Calculated properties

With PET-MAD, on structures that it relaxed and DFT didn't, we obtain for the (11-20) facet of V4Ge2C (space group P-62m) (remark: on the VGe side of (11−20), O nearest to V, H to Ge) a MLIP activation barrier Ea for dissociation of adsorbed H2O at MLIP-optimized geometries of 0.24 eV and a transition-state energy for H2O dissociation (MLIP energies and geometries) of -1.184 eV.
Calculations on the (1 1 1) facet of GdIr2B2 (space group Fddd) with PET-MAD, on structures that it relaxed and DFT didn't (remark: on (111), O next to Gd, H to Gd and Ir) yield a MLIP activation barrier Ea for dissociation of adsorbed H2O at MLIP-optimized geometries of 0.08 eV and a transition-state energy for H2O dissociation (MLIP energies and geometries) of -1.17 eV.
With PET-MAD, on structures that it relaxed and DFT didn't, we obtain for the (1 3 0) facet of YHf4N6 (space group Cmcm) (remark: on (130), O next to Y, H to N and Y) a MLIP activation barrier Ea for dissociation of adsorbed H2O at MLIP-optimized geometries of 0.00 eV and a transition-state energy for H2O dissociation (MLIP energies and geometries) of -1.08 eV.
Calculations on the (1 0 0) facet of Ba3Nb4O12 (space group Im-3m) with PET-MAD, on structures that it relaxed and DFT didn't (remark: on the Ba3O4 side of (100), O next to Ba, H to Ba and O) yield a MLIP activation barrier Ea for dissociation of adsorbed H2O at MLIP-optimized geometries of 0.05 eV and a transition-state energy for H2O dissociation (MLIP energies and geometries) of -0.83 eV.
With PET-MAD, on structures that it relaxed and DFT didn't, we obtain for the (001) surface of Hf2TiN3 (space group I4/mmm) (remark: on (001), O next to Hf, H to Hf and N) a MLIP activation barrier Ea for dissociation of adsorbed H2O at MLIP-optimized geometries of 0.58 eV and a transition-state energy for H2O dissociation (MLIP energies and geometries) of -0.01 eV.
Calculations on the (1 1 0) facet of thortveitite-type In2Si2O7 with PET-MAD, on structures that it relaxed and DFT didn't (remark: on (110), O next to In, H to O) yield a MLIP activation barrier Ea for dissociation of adsorbed H2O at MLIP-optimized geometries of 0.46 eV, a transition-state energy for H2O dissociation (MLIP energies and geometries) of -0.75 eV and a machine-learned force field (MLFF) energy of side-by-side H2O dissociation products at MLFF-optimized geometries of -0.75 eV.
With PET-MAD, on structures that it relaxed and DFT didn't, we obtain for the (11-20) surface of CdAlSbS (space group R3m) (remark: on (11−20), O next to Al, H to Sb) a MLIP activation barrier Ea for dissociation of adsorbed H2O at MLIP-optimized geometries of 0.63 eV, a transition-state energy for H2O dissociation (MLIP energies and geometries) of -0.44 eV and a machine-learned force field (MLFF) energy of side-by-side H2O dissociation products at MLFF-optimized geometries of -1.08 eV.
With PET-MAD, on structures that it relaxed and DFT didn't, we obtain for the (1 0 -1) facet of Ni5O6 (space group C2/m) (remark: on (10−1), O next to Ni, H to O) a MLIP activation barrier Ea for dissociation of adsorbed H2O at MLIP-optimized geometries of 0.51 eV, a transition-state energy for H2O dissociation (MLIP energies and geometries) of -0.43 eV and a machine-learned force field (MLFF) energy of side-by-side H2O dissociation products at MLFF-optimized geometries of -0.44 eV.
With PET-MAD, on structures that it relaxed and DFT didn't, we obtain for the (1 1 3) facet of Nb3Co4B7 (space group Cmcm) (remark: on (113), O next to Co and Nb, H to B and Nb) a MLIP activation barrier Ea for dissociation of adsorbed H2O at MLIP-optimized geometries of 0.63 eV and a transition-state energy for H2O dissociation (MLIP energies and geometries) of -0.47 eV.
With PET-MAD, on structures that it relaxed and DFT didn't, we obtain for the (0001) surface of Nb2Cr2C3 (space group R-3m) (remark: on (0001), next to Cr) a MLIP activation barrier Ea for dissociation of adsorbed H2O at MLIP-optimized geometries of 0.51 eV, a transition-state energy for H2O dissociation (MLIP energies and geometries) of -0.19 eV and a machine-learned force field (MLFF) energy of side-by-side H2O dissociation products at MLFF-optimized geometries of -2.17 eV.